First-principles data

A (001)-oriented film of yttrium hypocarbide (Y2C) (thickness: approx. 8 Å) was studied in r²SCAN, where its mean density of states in a window of roughly ±0.2 eV centred on EF equals 0.580 states/eV per atom.
The (110) surface of CuAlGe [F-43m] (4.1 Å film) was studied in r²SCAN+D3(BJ)-ATM+SOC, where its mean density of states in a window of roughly ±0.2 eV centred on EF equals 0.238 states/eV per atom.
Within LDA, a (10-10) film of CaMgAu2 (about 9 Å thick (on the ordered crystal's own axes)) is found to have a mean density of states in a window of roughly ±0.2 eV centred on EF of 0.421 states/eV per atom.
Within PBEsol, As2 Ba1 Fe1 Rh1 (100) [I-4m2] (7.9 Å thick) (remark: doubtful) is found to have a mean density of states in a window of roughly ±0.2 eV centred on EF of 0.539 states/eV per atom, a spin polarization around the Fermi energy of -7.25 % and a largest atomic spin magnetic moment of 2.102 μB.
Ga1 Hf2 N1 (10-10) [P6_3/mmc] (11.0 Å thick) was studied in rev-vdW-DF2, where its mean density of states in a window of roughly ±0.2 eV centred on EF equals 0.493 states/eV per atom.
Within r²SCAN, Al1 Co1 Ti1 (001) [Cmcm] (4.0 Å thick) is found to have a mean density of states in a window of roughly ±0.2 eV centred on EF of 1.112 states/eV per atom.
Within PBEsol, Ca1 Ni2 (10-10) [P6_3/mmc] (4.3 Å thick) is found to have a mean density of states in a window of roughly ±0.2 eV centred on EF of 1.196 states/eV per atom, a spin polarization around the Fermi energy of -43.15 % and a largest atomic spin magnetic moment of 0.358 μB.
Ag2 Al2 La1 (100) [P4/nmm] (6.6 Å thick) was studied in HSE06, where its mean density of states in a window of roughly ±0.2 eV centred on EF equals 0.608 states/eV per atom.
As1 Bi2 Se1 (11-20) [R-3m] (10.2 Å thick) was studied in PBEsol, where its mean density of states in a window of roughly ±0.2 eV centred on EF equals 0.204 states/eV per atom.
Within vdW-DF3-opt2, Br1 Cl1 Cu1 O2 Sr2 (100) [I4mm] (9.8 Å thick) is found to have a mean density of states in a window of roughly ±0.2 eV centred on EF of 0.323 states/eV per atom.
Within TM, Ag1 Zr4 (110) [I4/m] (5.0 Å thick) is found to have a mean density of states in a window of roughly ±0.2 eV centred on EF of 1.627 states/eV per atom.
B2 Ir1 La2 N2 Rh1 (001) [P-4m2] (7.5 Å thick) was studied in MGGAC, where its mean density of states in a window of roughly ±0.2 eV centred on EF equals 0.274 states/eV per atom.
Mg1 Pt1 Sn1 [P-62m] was studied in MS-PBEl, where its mean density of states in a window of roughly ±0.2 eV centred on EF equals 0.310 states/eV per atom.
Sn3 Sr1 Ti1 [P6_3/mmc] was studied in vdW-DF-cx, where its mean density of states in a window of roughly ±0.2 eV centred on EF equals 0.655 states/eV per atom.
Co1 Ni1 Pt2 (110) [Pmm2] (4.3 Å thick) was studied in r²SCAN+rVV10, where its mean density of states in a window of roughly ±0.2 eV centred on EF equals 0.972 states/eV per atom, its spin polarization around the Fermi energy equals -60.45 % and its largest atomic spin magnetic moment equals 2.298 μB.
Within PBEsol, Gd1 Os2 (10-10) [P6_3/mmc] (4.6 Å thick) is found to have a mean density of states in a window of roughly ±0.2 eV centred on EF of 1.399 states/eV per atom, a spin polarization around the Fermi energy of 1.34 % and a largest atomic spin magnetic moment of 7.003 μB.